Calculated properties

ωB97M-V//ωB97X-D3(BJ) predicts that the gas-phase dissociative electron attachment e⁻ + TeCl(OiPr) → TeCl + OiPr⁻ (remark: not checked against measurements) has a thermochemical reaction threshold ΔE(0 K) of 0.52 eV.
r²SCAN-D4//ωB97X-D3(BJ) gives the gas-phase ion-pair formation e⁻ + SnMe(CF3) → SnMe⁺ + CF3⁻ + e⁻ (remark: not checked against measurements) a thermochemical reaction threshold ΔE(0 K) of 7.65 eV.
CCSD(T)//ωB97X-D3(BJ) predicts that the gas-phase dissociative electron attachment e⁻ + MgMeCl → MgCl⁻ + CH3 (remark: not checked against measurements) has a thermochemical reaction threshold ΔE(0 K) of 1.16 eV.
CCSD(T)//ωB97X-D3(BJ) gives the gas-phase dissociative electron attachment e⁻ + SiFClBr → SiFBr + Cl⁻ (remark: not checked against measurements) a thermochemical reaction threshold ΔE(0 K) of -0.80 eV.
r²SCAN-D4//ωB97X-D3(BJ) gives the gas-phase dissociative electron attachment e⁻ + BiO → Bi + O⁻ (remark: not checked against measurements) a thermochemical reaction threshold ΔE(0 K) of 2.19 eV.
PBE0-D3(BJ)//ωB97X-D3(BJ) gives the loss of Cl⁻ from GaCl2(OH2) on gas-phase electron attachment to leave neutral GaCl(OH2) (remark: not checked against measurements) a thermochemical reaction threshold ΔE(0 K) of -1.14 eV.
PBE0-D3(BJ)//ωB97X-D3(BJ) gives the H⁻ + YH⁺ ion-pair channel of gas-phase YH2 under electron impact (remark: not checked against measurements) a thermochemical reaction threshold ΔE(0 K) of 8.31 eV.
r²SCAN-D4//ωB97X-D3(BJ) predicts that the gas-phase dissociative electron attachment e⁻ + GeMe(SiH3) → Ge(SiH3) + CH3⁻ (remark: not checked against measurements) has a thermochemical reaction threshold ΔE(0 K) of 2.59 eV.
B2GP-PLYP-D3(BJ)//ωB97X-D3(BJ) predicts that the gas-phase electron-impact dissociative ionization e + SiF3O → SiF3⁺ + O + 2e (remark: not checked against measurements) has a thermochemical reaction threshold ΔE(0 K) of 13.96 eV.
r²SCAN-D4//ωB97X-D3(BJ) predicts that gas-phase negative ion formation via e⁻ + SiClBr2I → SiBr2I⁻ + Cl (remark: not checked against measurements) has a thermochemical reaction threshold ΔE(0 K) of 1.32 eV.
CCSD(T)//ωB97X-D3(BJ) predicts that the gas-phase dissociative ionization e⁻ + Hacnac → acnac + H⁺ + 2 e⁻ (parent molecule: 4-methylamino-3-penten-2-one, acnac: the neutral radical of the 4-methylamino-3-penten-2-onato ligand) has a thermochemical reaction threshold ΔE(0 K) of 17.64 eV.
PBE0-D3(BJ)//ωB97X-D3(BJ) gives the gas-phase dissociative electron attachment e⁻ + 4-MeOC6H4NH2 → C6H6N⁻ (SMILES Nc1cc[c]cc1) + OCH3 (parent molecule: 4-methoxyaniline) (remark: not checked against measurements) a thermochemical reaction threshold ΔE(0 K) of 3.34 eV.
r²SCAN-D4//ωB97X-D3(BJ) predicts that the fragmentation of gaseous Ni(OAc) into Ni⁻ and OAc upon electron attachment (remark: not checked against measurements) has a thermochemical reaction threshold ΔE(0 K) of 2.72 eV.
ωB97M-V//ωB97X-D3(BJ) gives the gas-phase dissociative ionization e⁻ + WH2F2 → WH2F + F⁺ + 2 e⁻ (remark: not checked against measurements; a ground state's spin is unsure) a thermochemical reaction threshold ΔE(0 K) of 23.26 eV.
ωB97M-V//ωB97X-D3(BJ) gives the gas-phase dissociative ionization e⁻ + GeCl2(SMe2) → GeCl2⁺ + Me2S + 2 e⁻ (remark: not checked against measurements) a thermochemical reaction threshold ΔE(0 K) of 10.91 eV.
ωB97M-V//ωB97X-D3(BJ) gives the gas-phase ion-pair formation e⁻ + GeMe(OH)2 → GeMe(OH)⁺ + OH⁻ + e⁻ (remark: not checked against measurements) a thermochemical reaction threshold ΔE(0 K) of 9.40 eV.